With r2SCAN, for the best-conducting or the mean polarisation, we obtain for La4Al3O10 (I4/mmm) a photon energy at which transitions between bands give an ε2 of 1 for the best-conducting or the mean polarisation of 0.78 eV and an energy of the lowest plasmon for the best-conducting or the mean polarisation of 0.71 eV.
With r2SCAN, for the best-conducting or the mean polarisation, we obtain for Rb3Ga2As2 (Immm) a photon energy at which transitions between bands give an ε2 of 1 for the best-conducting or the mean polarisation of 1.81 eV and an energy of the lowest plasmon for the best-conducting or the mean polarisation of 0.74 eV.
Calculations on Rb2LaNb2O7 (Cmcm) with r2SCAN, for the best-conducting or the mean polarisation yield a photon energy at which transitions between bands give an ε2 of 1 for the best-conducting or the mean polarisation of 0.69 eV and an energy of the lowest plasmon for the best-conducting or the mean polarisation of 1.49 eV.
Calculations on GeAs3S6 (R3) with r2SCAN, for the best-conducting or the mean polarisation yield a photon energy at which transitions between bands give an ε2 of 1 for the best-conducting or the mean polarisation of 0.73 eV and an energy of the lowest plasmon for the best-conducting or the mean polarisation of 0.53 eV.
With r2SCAN+rVV10, for the best-conducting or the mean polarisation, we obtain for Ca2YSe3 (P-3m1) a photon energy at which transitions between bands give an ε2 of 1 for the best-conducting or the mean polarisation of 0.92 eV and an energy of the lowest plasmon for the best-conducting or the mean polarisation of 1.73 eV.
Calculations on Ba2TaNb4O9 (P4/mmm) with r2SCAN, for the best-conducting or the mean polarisation yield a photon energy at which transitions between bands give an ε2 of 1 for the best-conducting or the mean polarisation of 0.69 eV.
With r2SCAN, for the best-conducting or the mean polarisation, we obtain for antiperovskite Ho3InN a photon energy at which transitions between bands give an ε2 of 1 for the best-conducting or the mean polarisation of 1.14 eV and an energy of the lowest plasmon for the best-conducting or the mean polarisation of 0.75 eV.
With r2SCAN, for the best-conducting or the mean polarisation, we obtain for GeAs3Se6 (R3) a photon energy at which transitions between bands give an ε2 of 1 for the best-conducting or the mean polarisation of 0.43 eV.
Calculations on Li3Ta12O31 (Pm) with r2SCAN, for the best-conducting or the mean polarisation yield a photon energy at which transitions between bands give an ε2 of 1 for the best-conducting or the mean polarisation of 3.72 eV and an energy of the lowest plasmon for the best-conducting or the mean polarisation of 0.90 eV.
Calculations on InGe2Te3 (Immm) with r2SCAN, for the best-conducting or the mean polarisation yield a photon energy at which transitions between bands give an ε2 of 1 for the best-conducting or the mean polarisation of 0.48 eV.
With r2SCAN, for the best-conducting or the mean polarisation, we obtain for Y2CH2 (P-3m1) a photon energy at which transitions between bands give an ε2 of 1 for the best-conducting or the mean polarisation of 0.80 eV.
Calculations on LaZnSn (P63/mmc) with r2SCAN, for the best-conducting or the mean polarisation yield a photon energy at which transitions between bands give an ε2 of 1 for the best-conducting or the mean polarisation of 0.53 eV.
Calculations on La5Te7 (C2/m) with r2SCAN, for the best-conducting or the mean polarisation yield a photon energy at which transitions between bands give an ε2 of 1 for the best-conducting or the mean polarisation of 1.23 eV and an energy of the lowest plasmon for the best-conducting or the mean polarisation of 0.77 eV.
With r2SCAN, for the best-conducting or the mean polarisation, we obtain for Ca2Ga3Ge (Pmm2) a photon energy at which transitions between bands give an ε2 of 1 for the best-conducting or the mean polarisation of 0.62 eV.
With r2SCAN, for the best-conducting or the mean polarisation, we obtain for SnAsTe3 (R3m) (wavelength: 633, thickness: 10) a photon energy at which transitions between bands give an ε2 of 1 for the best-conducting or the mean polarisation of 0.36 eV.
With r2SCAN+rVV10, for the best-conducting or the mean polarisation, we obtain for Sr4LaTe5 (I4/mmm) a photon energy at which transitions between bands give an ε2 of 1 for the best-conducting or the mean polarisation of 1.14 eV and an energy of the lowest plasmon for the best-conducting or the mean polarisation of 0.94 eV.
Calculations on TiTeS (P3m1) with r2SCAN+D4, for the best-conducting or the mean polarisation yield a photon energy at which transitions between bands give an ε2 of 1 for the best-conducting or the mean polarisation of 0.43 eV.
Calculations on Y2AsO (R-3m) with r2SCAN, for the best-conducting or the mean polarisation yield a photon energy at which transitions between bands give an ε2 of 1 for the best-conducting or the mean polarisation of 0.76 eV and an energy of the lowest plasmon for the best-conducting or the mean polarisation of 1.54 eV.
Calculations on Ta4N5 (I4/m) with r2SCAN, for the best-conducting or the mean polarisation yield a photon energy at which transitions between bands give an ε2 of 1 for the best-conducting or the mean polarisation of 0.80 eV and an energy of the lowest plasmon for the best-conducting or the mean polarisation of 3.04 eV.
With r2SCAN, for the best-conducting or the mean polarisation, we obtain for delta′-niobium mononitride a photon energy at which transitions between bands give an ε2 of 1 for the best-conducting or the mean polarisation of 0.59 eV.
With r2SCAN, for the best-conducting or the mean polarisation, we obtain for TaNb2VTe8 (R3m) a photon energy at which transitions between bands give an ε2 of 1 for the best-conducting or the mean polarisation of 0.50 eV.
Calculations on In3Se4 (R-3m) with r2SCAN, for the best-conducting or the mean polarisation yield a photon energy at which transitions between bands give an ε2 of 1 for the best-conducting or the mean polarisation of 1.04 eV.
Calculations on Ba8ZrNb19O36 (P4/mmm) with r2SCAN, for the best-conducting or the mean polarisation yield a photon energy at which transitions between bands give an ε2 of 1 for the best-conducting or the mean polarisation of 0.37 eV.
With r2SCAN, for the best-conducting or the mean polarisation, we obtain for KB6 (potassium hexaboride) (Pm-3m) a photon energy at which transitions between bands give an ε2 of 1 for the best-conducting or the mean polarisation of 0.36 eV and an energy of the lowest plasmon for the best-conducting or the mean polarisation of 2.11 eV.
With r2SCAN, for the best-conducting or the mean polarisation, we obtain for TiNb3S6 (P6322) a photon energy at which transitions between bands give an ε2 of 1 for the best-conducting or the mean polarisation of 0.35 eV.
With r2SCAN, for the best-conducting or the mean polarisation, we obtain for Ca3CrS5 (P63/mcm) a photon energy at which transitions between bands give an ε2 of 1 for the best-conducting or the mean polarisation of 1.30 eV.
Calculations on HfTi4Se10 (C2/m) with r2SCAN+D4, for the best-conducting or the mean polarisation yield a photon energy at which transitions between bands give an ε2 of 1 for the best-conducting or the mean polarisation of 0.37 eV.
With r2SCAN, for the best-conducting or the mean polarisation, we obtain for Sr2Ta5O9 (P4/mmm) a photon energy at which transitions between bands give an ε2 of 1 for the best-conducting or the mean polarisation of 0.91 eV and an energy of the lowest plasmon for the best-conducting or the mean polarisation of 0.98 eV.
With r2SCAN+rVV10, for the best-conducting or the mean polarisation, we obtain for KIn2Sb2 (C2/m) a photon energy at which transitions between bands give an ε2 of 1 for the best-conducting or the mean polarisation of 0.86 eV.
Calculations on tetragonal indium(II) telluride with r2SCAN+rVV10, for the best-conducting or the mean polarisation yield a photon energy at which transitions between bands give an ε2 of 1 for the best-conducting or the mean polarisation of 1.10 eV.
Calculations on AlB2-type VB2 (P6/mmm) with r2SCAN, for the best-conducting or the mean polarisation yield a photon energy at which transitions between bands give an ε2 of 1 for the best-conducting or the mean polarisation of 0.64 eV.